Computed values

tetragonal (P42/nmc) ZrO2 with Mg on 6.25% of the cation sites and compensating vacancies on 3.12% of the O sites, clamped to the polar phase's (001) plane at -2% biaxial strain, in its own lowest orientation, one quasi-random Zr30Mg2O62 cell
functional: r2SCAN+rVV10
remark: this method missed its lab check
E − E(monoclinic film): -1.1 meV per formula unit

ZrO₂ (polar orthorhombic Pca2₁) doped with Gd on 12.5% of the cation sublattice and charge-balanced by vacancies on 3.12% of O sites, clamped to the polar phase's (001) plane at -2% biaxial strain, in its own lowest orientation, one quasi-random Zr28Gd4O62 cell
functional: DFT (PBEsol)
remark: not checked against measurements
E − E(monoclinic film): 2.9 meV per formula unit

antipolar orthorhombic Pbca ZrO₂ with a calcium cation fraction of 6.25% and a compensating oxygen-vacancy concentration of 3.12% of O sites, clamped to the polar phase's (001) plane at -2% biaxial strain, in its own lowest orientation, one quasi-random Zr30Ca2O62 cell
functional: DFT (PBEsol)
remark: not checked against measurements; the monoclinic phase is strongly distorted
E − E(monoclinic film): -29.1 meV per formula unit